DFT results

Compound, Space group, System, Method, Theoretical band gap [eV], expt.
B2O3 (boron oxide), #167, "sheet, 2 layers", LDA, 4.73, bulk B2O3 (amorphous): optical gap 7.2 eV